When an O atom (of a hydroxyl; neighbours Zn at 1.89 Å (which has 4 O), Zn at 1.94 Å (4 O), Zn at 2.05 Å (4 O); H at 1.060 Å; 1.06 Å from the defect) at interstitial H (charge +1; as a hydroxyl; nearest metals Zn at 2.4 Å, Zn at 2.4 Å, Zn at 2.5 Å, Zn at 2.6 Å and In at 2.6 Å) in amorphous In-Zn oxide (In:Zn = 1:2) is calculated with LAK on r2SCAN geometries (remark: such values missed their lab check; a learned potential made the glass), the ¹⁷O QCC (C_Q) is -2.73 MHz and the electric field gradient asymmetry parameter is 0.20. We ran r2SCAN meta-GGA on an O atom (bonded to 1 Ga and 2 Zn; 3.66 Å from the defect) at an O vacancy (charge 0; the missing O was bonded to 2 Ga and 1 Zn; nearest metals Zn at 1.5 Å, Ga at 1.9 Å, Ga at 2.4 Å, Zn at 3.2 Å and Zn at 3.4 Å) in gallium zinc oxide (amorphous, 1 Ga per 2 Zn) (remark: such values missed their lab check; a learned potential made the glass) and found that its ¹⁷O QCC (C_Q) is 5.34 MHz and its electric field gradient asymmetry parameter is 0.54. We ran HSE06 on r2SCAN geometries on an O atom (bonded to 1 Ga and 2 Zn; 3.89 Å from the defect) at an O vacancy with two H 3.4 and 5.8 Å away (charge +2; as one H on metal and a hydroxyl; the missing O was bonded to 2 Ga and 1 Zn; the metals nearest to the vacant site are Ga at 1.7 Å, Ga at 2.0 Å, Zn at 2.2 Å, Ga at 3.3 Å and Zn at 3.4 Å) in amorphous Ga-Zn oxide (Ga:Zn = 2:1) (remark: such values missed their lab check; a learned potential made the glass; includes a lasting rearrangement of the glass) and found that its ¹⁷O QCC (C_Q) is 5.62 MHz. We ran r2SCAN meta-GGA on an O atom (bonded to 2 In and 1 Ga at 1.79 to 2.17 Å) in indium gallium oxide (amorphous, 2 In per 1 Ga) (defect-free, quenched sample 5) (remark: such values missed their lab check; a learned potential made the glass) and found that its ¹⁷O QCC (C_Q) is 5.00 MHz and its electric field gradient asymmetry parameter is 0.53.